Relaxed structures from a DFT study of Au on Ga's site at the perfect screw dislocation in GaAs (F-43m)

They can include metastable forms and reference structures, such as a clean host or a free molecule. Learned potentials proposed many of the starting structures, and made any amorphous part.

The defect in the dipole's cell (As288AuGa287), relaxed in r2SCAN:
576
Lattice="21.2493 -19.6576 2.0034 20.655 19.6576 -2.0062 0 0 16.0337" pbc="T T T"
Ga 30.107 10.242 -0.976
As 27.776 9.474 -0.759
Ga 13.84 6.89 -0.675
As 13.842 9.344 -0.75
As 25.476 6.176 -0.555
Ga 16.154 10.181 -0.6
Ga 23.126 10.26 -0.567
As 16.149 12.637 -0.572
Ga 25.429 13.561 -0.596
As 18.514 6.125 -0.5
Ga 20.825 6.965 -0.48
As 20.812 9.42 -0.529
As 23.114 12.718 -0.51
Ga 18.459 13.476 -0.48
Ga 18.546 3.673 -0.351
As 18.433 15.93 -0.34
Ga 20.733 16.782 -0.305
Ga 16.432 0.382 -0.038
Ga 40.719 0.398 0.015
As 20.655 19.231 -0.041
Ga 5.786 0.482 0.109
As 27.808 -0.528 0.16
As 25.689 -3.696 0.408
Ga 14.124 -2.952 0.384
Au 29.9 0.703 0.377
As 5.688 2.92 0.383
Ga 35.979 3.603 0.417
Ga 28.03 -2.94 0.544
As 33.673 2.732 0.571
Ga 8.004 3.692 0.62
As 11.855 -3.878 0.693
As 8.01 6.157 0.735
As 30.397 -6.951 0.841
Ga 11.812 -6.293 0.771
Ga 31.29 6.975 0.901
As 10.335 9.397 0.984
As 31.293 9.43 0.981
As 9.46 -6.962 1.117
Ga 10.331 6.937 1.065
Ga 32.697 -6.119 1.175
As 32.673 -3.628 1.233
As 28.934 6.297 1.23
Ga 12.662 10.183 1.201
As 12.732 2.784 1.334
Ga 28.957 3.876 1.287
Ga 26.616 10.284 1.291
As 15.021 6.091 1.376
As 17.325 9.38 1.422
As 24.298 9.453 1.422
As 26.615 12.745 1.361
Ga 14.972 13.459 1.413
Ga 7.041 -2.766 1.524
Ga 15.035 3.634 1.526
As 21.996 6.154 1.533
Ga 17.335 6.924 1.479
Ga 24.308 6.996 1.455
Ga 19.638 10.217 1.475
As 19.624 12.672 1.518
Ga 21.934 13.514 1.518
As 4.739 -3.638 1.579
Ga 35.007 -2.904 1.556
As 26.678 2.9 1.598
As 10.715 -0.566 1.661
As 19.717 2.851 1.692
Ga 22.02 3.699 1.681
As 21.898 15.966 1.671
As 34.835 -0.457 1.836
Ga 12.949 0.37 1.923
As 17.507 -0.452 2.032
As 24.297 -0.415 2.017
Ga 2.279 0.436 1.998
Ga 19.8 0.404 1.983
Ga 26.55 0.435 1.979
Ga 37.178 0.375 1.977
As 6.958 -0.332 2.092
As 20.004 -16.81 2.284
Ga 22.307 -15.958 2.303
As 22.19 -3.702 2.3
Ga 17.573 -2.902 2.281
Ga 24.492 -2.858 2.342
As 22.281 -13.505 2.442
As 19.918 -6.993 2.446
As 15.271 -3.748 2.406
As 37.165 2.815 2.374
Ga 4.533 3.726 2.405
Ga 17.626 -12.746 2.488
Ga 24.593 -12.671 2.518
As 17.619 -10.286 2.541
Ga 19.932 -9.449 2.494
Ga 15.282 -6.2 2.54
Ga 22.227 -6.155 2.454
As 15.311 -13.584 2.581
As 24.588 -10.215 2.55
As 26.902 -6.925 2.617
Ga 10.612 -2.911 2.613
Ga 26.902 -9.377 2.685
As 29.26 -3.674 2.659
As 9.179 3.011 2.723
Ga 32.496 3.634 2.703
Ga 12.97 -9.465 2.758
As 12.971 -7.018 2.773
Ga 29.237 -6.136 2.804
As 32.473 6.102 2.825
Ga 29.811 0.668 3.009
Ga 30.111 10.258 3.039
Ga 9.077 0.607 3.068
As 11.526 6.106 3.138
As 33.91 -7.02 3.175
Ga 8.288 -6.096 3.186
As 30.128 3.058 3.249
Ga 11.528 3.639 3.233
Ga 31.563 -2.903 3.317
Ga 13.843 6.919 3.335
Ga 27.773 7.034 3.286
As 13.832 9.38 3.257
As 27.78 9.485 3.277
As 8.314 -3.626 3.359
Ga 16.152 10.193 3.406
Ga 23.123 10.252 3.443
As 16.141 12.65 3.431
Ga 25.425 13.55 3.406
As 36.208 -3.743 3.538
As 18.508 6.113 3.508
As 25.468 6.187 3.459
Ga 20.82 6.957 3.526
As 20.809 9.412 3.478
As 23.112 12.708 3.496
Ga 18.453 13.484 3.527
Ga 3.543 -2.834 3.642
As 16.224 2.811 3.592
Ga 25.494 3.73 3.581
Ga 38.512 -2.902 3.678
As 23.189 2.886 3.707
Ga 18.535 3.657 3.661
As 18.423 15.94 3.668
Ga 20.725 16.789 3.707
As 38.435 -0.451 3.919
As 3.386 -0.395 3.983
As 20.947 -0.429 4.02
As 27.8 -0.369 3.967
Ga 16.27 0.373 3.976
Ga 23.218 0.438 4.006
Ga 33.861 0.368 4.004
Ga 40.734 0.4 3.986
As 20.633 19.238 3.977
As 13.942 -0.481 4.074
Ga 5.654 0.438 4.072
As 23.479 -16.774 4.282
Ga 18.822 -16.002 4.32
As 18.734 -3.73 4.301
Ga 21.034 -2.879 4.277
As 31.607 -0.552 4.259
Ga 18.758 -6.184 4.445
As 25.674 -3.659 4.412
Ga 14.08 -2.924 4.392
As 5.71 2.904 4.392
Ga 35.978 3.63 4.441
As 18.799 -13.546 4.47
As 25.76 -13.48 4.528
Ga 21.111 -12.703 4.456
As 21.101 -10.247 4.5
Ga 23.415 -9.41 4.538
As 16.45 -7.023 4.53
As 23.402 -6.953 4.483
Ga 27.978 -2.812 4.489
Ga 14.144 -12.763 4.631
Ga 16.456 -9.477 4.562
Ga 25.717 -6.118 4.575
As 33.672 2.782 4.622
Ga 28.075 -12.663 4.702
As 14.144 -10.31 4.709
As 28.075 -10.212 4.711
As 11.745 -3.657 4.68
Ga 7.999 3.829 4.681
Ga 11.759 -6.141 4.773
As 7.989 6.249 4.759
Ga 30.403 -9.438 4.942
As 30.411 -6.986 4.864
Ga 31.283 6.94 4.898
As 10.341 9.403 4.997
As 31.286 9.402 4.98
As 9.45 -6.938 5.136
Ga 10.336 6.947 5.073
Ga 32.761 -6.294 5.18
As 32.798 -3.875 5.24
As 28.959 6.171 5.239
Ga 12.667 10.179 5.243
Ga 26.6 10.3 5.305
As 12.727 2.734 5.374
Ga 28.949 3.707 5.376
As 15.016 6.074 5.38
As 17.323 9.376 5.425
As 24.292 9.449 5.434
As 26.598 12.749 5.377
Ga 14.981 13.447 5.437
Ga 7.06 -2.809 5.498
Ga 15.035 3.61 5.544
As 21.988 6.156 5.543
Ga 17.331 6.917 5.487
Ga 24.298 6.992 5.47
Ga 19.638 10.216 5.481
As 19.627 12.674 5.522
Ga 21.94 13.518 5.523
As 4.745 -3.655 5.58
Ga 35.069 -2.952 5.563
As 26.638 2.921 5.614
Ga 9.042 0.553 5.674
As 19.716 2.85 5.7
Ga 22.02 3.703 5.689
As 21.908 15.974 5.673
As 35.116 -0.501 5.885
As 17.498 -0.461 5.985
As 6.832 -0.39 6.024
As 24.407 -0.389 6.027
Ga 2.274 0.437 6.04
Ga 19.778 0.401 5.971
Ga 37.364 0.374 5.992
Ga 26.695 0.486 5.954
Ga 12.859 0.33 6.139
As 20.005 -16.811 6.287
Ga 22.307 -15.964 6.305
As 22.202 -3.69 6.318
Ga 17.561 -2.91 6.278
As 22.285 -13.509 6.448
As 15.262 -3.761 6.388
Ga 24.504 -2.835 6.365
As 37.192 2.809 6.372
Ga 4.53 3.725 6.386
Ga 17.626 -12.737 6.498
Ga 24.596 -12.67 6.527
Ga 19.933 -9.442 6.505
As 19.923 -6.986 6.46
Ga 15.275 -6.214 6.535
Ga 22.234 -6.146 6.466
As 15.312 -13.569 6.603
As 17.62 -10.28 6.555
As 24.587 -10.216 6.557
As 26.895 -6.94 6.616
As 29.214 -3.667 6.61
Ga 12.96 -9.481 6.729
Ga 26.905 -9.397 6.686
As 12.958 -7.026 6.719
As 9.173 2.866 6.655
Ga 29.216 -6.127 6.789
Ga 10.611 -3.012 6.827
Ga 32.433 3.648 6.767
As 32.459 6.111 6.843
As 31.625 -0.584 6.872
Ga 30.107 10.236 7.042
Ga 31.558 -3.014 7.125
As 10.701 -0.588 7.086
As 11.511 6.097 7.142
As 33.915 -7.027 7.246
Ga 8.267 -6.102 7.209
Ga 11.483 3.636 7.209
As 30.126 2.878 7.341
Ga 13.841 6.888 7.342
Ga 27.773 7.021 7.259
As 13.843 9.342 7.266
As 27.776 9.469 7.263
As 8.272 -3.646 7.401
Ga 16.156 10.179 7.416
As 16.151 12.634 7.445
Ga 25.426 13.563 7.424
As 18.515 6.124 7.52
As 25.468 6.182 7.468
Ga 20.826 6.964 7.541
As 20.811 9.42 7.49
Ga 23.125 10.259 7.454
As 23.113 12.717 7.509
Ga 18.46 13.475 7.536
As 36.216 -3.757 7.577
Ga 3.557 -2.826 7.644
As 16.251 2.818 7.611
Ga 25.488 3.728 7.632
Ga 38.515 -2.909 7.701
As 23.183 2.885 7.718
Ga 18.551 3.672 7.672
As 18.435 15.929 7.678
Ga 20.735 16.783 7.713
Ga 33.796 0.334 7.815
As 38.453 -0.461 7.987
As 3.48 -0.383 7.997
As 20.933 -0.422 8.017
As 27.778 -0.394 8.013
Ga 16.436 0.382 7.987
Ga 23.224 0.436 7.987
Ga 40.733 0.4 8.023
As 20.652 19.232 7.977
As 14.193 -0.503 8.066
Ga 5.785 0.481 8.126
As 23.474 -16.771 8.294
Ga 18.835 -15.992 8.327
As 18.721 -3.722 8.307
Ga 21.023 -2.872 8.283
Ga 29.992 0.559 8.311
As 25.696 -3.665 8.421
Ga 14.125 -2.953 8.403
As 5.688 2.92 8.399
Ga 35.983 3.608 8.432
As 18.806 -13.54 8.475
As 25.764 -13.477 8.539
Ga 21.116 -12.7 8.46
As 21.106 -10.245 8.506
Ga 23.418 -9.408 8.547
As 16.438 -7.015 8.539
As 23.408 -6.954 8.491
Ga 18.75 -6.178 8.453
Ga 28.01 -2.82 8.514
Ga 14.132 -12.746 8.646
Ga 16.446 -9.472 8.573
Ga 25.722 -6.12 8.581
As 33.675 2.735 8.599
Ga 8.004 3.691 8.637
Ga 28.072 -12.639 8.745
As 14.124 -10.282 8.718
As 28.076 -10.19 8.735
As 11.855 -3.88 8.711
Ga 11.811 -6.296 8.789
As 8.01 6.156 8.752
Ga 30.409 -9.42 8.949
As 30.403 -6.957 8.858
Ga 31.29 6.961 8.917
As 10.335 9.394 9.001
As 31.292 9.419 8.996
As 9.459 -6.966 9.134
Ga 10.33 6.934 9.082
Ga 32.716 -6.16 9.191
As 28.946 6.256 9.238
Ga 12.665 10.173 9.221
As 32.711 -3.68 9.254
Ga 28.963 3.834 9.327
Ga 26.615 10.284 9.31
As 12.732 2.784 9.352
As 15.02 6.092 9.394
As 17.323 9.38 9.441
As 24.299 9.452 9.443
As 26.615 12.745 9.378
Ga 14.975 13.449 9.432
Ga 7.039 -2.765 9.542
Ga 15.035 3.635 9.545
Ga 17.334 6.924 9.498
Ga 24.311 6.994 9.484
Ga 19.636 10.218 9.493
As 19.622 12.673 9.538
Ga 21.932 13.514 9.536
As 4.736 -3.636 9.598
Ga 35.038 -2.924 9.57
As 26.679 2.902 9.623
As 21.999 6.154 9.556
As 10.714 -0.566 9.678
As 19.726 2.851 9.717
Ga 22.032 3.698 9.71
As 21.895 15.967 9.691
As 34.913 -0.476 9.867
Ga 12.948 0.37 9.941
As 24.36 -0.4 10.038
Ga 2.276 0.436 10.015
Ga 19.814 0.406 10.018
Ga 26.63 0.436 9.98
Ga 37.232 0.376 9.99
As 17.517 -0.45 10.059
As 6.956 -0.331 10.11
As 20.008 -16.808 10.297
Ga 22.31 -15.955 10.317
As 22.199 -3.694 10.318
Ga 17.575 -2.902 10.302
As 15.273 -3.749 10.425
Ga 24.502 -2.843 10.363
As 37.175 2.816 10.386
Ga 4.532 3.726 10.421
As 22.284 -13.501 10.457
Ga 17.625 -12.744 10.503
Ga 24.595 -12.666 10.533
Ga 19.932 -9.446 10.509
As 19.921 -6.989 10.462
Ga 22.231 -6.148 10.469
As 15.31 -13.584 10.599
As 17.619 -10.285 10.557
As 24.592 -10.209 10.566
As 26.909 -6.914 10.628
Ga 15.281 -6.203 10.557
As 29.266 -3.64 10.639
Ga 10.612 -2.911 10.629
Ga 26.905 -9.369 10.699
As 9.178 3.011 10.74
Ga 32.487 3.643 10.743
Ga 12.967 -9.472 10.773
As 12.97 -7.023 10.789
Ga 29.239 -6.107 10.803
As 32.482 6.11 10.845
Ga 30.073 0.595 10.893
Ga 9.075 0.607 11.085
Ga 30.113 10.26 11.051
As 33.914 -7.034 11.203
Ga 8.288 -6.095 11.201
Ga 11.527 3.64 11.25
As 11.524 6.106 11.156
Ga 31.59 -2.945 11.307
As 30.151 3.001 11.271
Ga 27.789 7.02 11.297
As 13.829 9.381 11.281
As 27.786 9.475 11.286
As 8.314 -3.626 11.375
Ga 13.842 6.919 11.354
Ga 16.15 10.193 11.426
Ga 25.424 13.552 11.422
As 18.507 6.114 11.526
As 25.482 6.18 11.482
Ga 20.819 6.958 11.545
As 20.809 9.414 11.496
Ga 23.122 10.253 11.461
As 16.138 12.649 11.455
As 23.112 12.709 11.513
Ga 18.45 13.485 11.547
As 36.214 -3.755 11.563
As 16.224 2.812 11.61
Ga 25.527 3.72 11.624
Ga 38.514 -2.905 11.698
Ga 3.54 -2.832 11.661
As 23.216 2.886 11.737
Ga 18.535 3.659 11.679
As 18.418 15.94 11.692
Ga 20.721 16.79 11.727
As 27.969 -0.34 11.948
As 38.437 -0.455 11.954
As 3.382 -0.394 12.003
As 20.997 -0.42 12.049
Ga 16.268 0.374 11.994
Ga 23.288 0.439 12.037
Ga 33.941 0.381 12.013
Ga 40.734 0.399 12.011
As 20.628 19.238 12.003
As 13.941 -0.48 12.091
Ga 5.65 0.438 12.09
As 31.741 -0.611 12.187
As 23.478 -16.774 12.298
Ga 18.829 -15.998 12.333
As 18.745 -3.723 12.319
Ga 21.047 -2.872 12.296
As 25.702 -3.646 12.421
Ga 14.08 -2.924 12.409
As 5.709 2.905 12.409
As 18.804 -13.541 12.484
As 25.76 -13.479 12.544
Ga 21.115 -12.699 12.471
As 21.106 -10.242 12.514
As 16.456 -7.017 12.546
As 23.412 -6.946 12.497
Ga 18.765 -6.178 12.461
Ga 28.01 -2.783 12.494
Ga 35.995 3.641 12.455
Ga 16.46 -9.472 12.579
Ga 23.42 -9.404 12.553
Ga 25.727 -6.106 12.588
As 33.699 2.797 12.639
Ga 14.15 -12.756 12.651
Ga 28.074 -12.662 12.717
As 14.148 -10.304 12.725
As 28.074 -10.211 12.725
As 11.746 -3.657 12.695
Ga 7.997 3.83 12.698
Ga 11.76 -6.141 12.788
As 7.988 6.251 12.775
As 30.407 -6.981 12.867
Ga 31.291 6.961 12.912
Ga 30.4 -9.433 12.953
As 10.337 9.409 13.012
As 31.292 9.419 12.995
As 9.451 -6.936 13.149
Ga 10.334 6.952 13.089
Ga 32.755 -6.299 13.203
As 32.789 -3.887 13.265
As 28.977 6.173 13.252
Ga 12.662 10.186 13.266
Ga 26.604 10.296 13.314
As 12.725 2.735 13.389
Ga 29.02 3.706 13.397
As 15.014 6.075 13.398
As 17.322 9.377 13.444
As 24.295 9.448 13.449
As 26.599 12.747 13.389
Ga 7.059 -2.809 13.515
Ga 17.329 6.919 13.504
Ga 24.304 6.991 13.486
Ga 19.637 10.218 13.498
As 19.627 12.675 13.54
Ga 14.972 13.452 13.457
Ga 21.939 13.519 13.54
As 4.744 -3.654 13.596
Ga 35.055 -2.959 13.577
Ga 15.032 3.611 13.559
As 21.992 6.156 13.559
Ga 9.04 0.554 13.69
As 19.719 2.852 13.715
As 26.704 2.904 13.653
Ga 22.023 3.703 13.704
As 21.908 15.974 13.69
As 35.1 -0.513 13.93
As 17.504 -0.458 13.996
As 6.831 -0.389 14.04
Ga 19.786 0.403 13.978
Ga 37.348 0.371 14.028
Ga 26.864 0.462 13.982
As 24.515 -0.385 14.071
Ga 2.27 0.437 14.061
Ga 12.854 0.331 14.154
As 20.005 -16.811 14.303
Ga 22.307 -15.964 14.321
As 22.221 -3.682 14.334
Ga 17.565 -2.906 14.292
As 15.265 -3.756 14.403
Ga 24.531 -2.836 14.378
As 37.193 2.809 14.391
Ga 4.529 3.725 14.403
As 22.285 -13.509 14.464
Ga 17.637 -12.729 14.513
Ga 24.596 -12.67 14.542
Ga 19.94 -9.436 14.52
As 19.931 -6.979 14.476
Ga 22.244 -6.14 14.48
As 15.326 -13.557 14.619
As 17.628 -10.271 14.571
As 24.587 -10.217 14.573
As 26.897 -6.941 14.63
Ga 15.28 -6.208 14.55
As 29.224 -3.672 14.621
Ga 12.967 -9.471 14.745
Ga 26.905 -9.397 14.701
As 12.962 -7.017 14.734
As 31.457 -0.502 14.711
As 9.172 2.867 14.671
Ga 29.218 -6.125 14.798
Ga 10.611 -3.012 14.843
Ga 32.5 3.745 14.78
As 32.499 6.185 14.857
Ga 31.551 -2.917 15.109
As 10.699 -0.588 15.102
Ga 8.268 -6.102 15.223
Ga 11.481 3.638 15.224
As 11.509 6.1 15.158
As 33.905 -7.019 15.274
Ga 27.779 7.028 15.263
As 8.272 -3.646 15.416
As 30.235 3.015 15.389
As 36.198 -3.753 15.601
As 16.247 2.818 15.624
Ga 25.498 3.719 15.636
Ga 38.5 -2.909 15.723
Ga 3.558 -2.825 15.661
As 23.188 2.886 15.728
Ga 33.648 0.31 15.796
As 38.436 -0.462 16.022
As 3.482 -0.382 16.015
As 20.939 -0.421 16.02
Ga 23.233 0.436 15.98
As 14.191 -0.502 16.078
As 23.471 -16.771 16.312
Ga 18.835 -15.995 16.345
As 18.727 -3.716 16.321
Ga 21.029 -2.87 16.294
As 18.807 -13.542 16.493
Ga 21.115 -12.704 16.478
As 21.103 -10.25 16.523
As 23.4 -6.966 16.509
Ga 18.758 -6.17 16.468
As 25.763 -13.477 16.556
Ga 16.461 -9.454 16.589
Ga 23.415 -9.418 16.564
As 16.447 -7.001 16.555
Ga 25.713 -6.145 16.598
Ga 14.165 -12.705 16.662
As 14.142 -10.251 16.735
Ga 28.071 -12.638 16.762
As 28.075 -10.189 16.752
Ga 30.408 -9.415 16.966
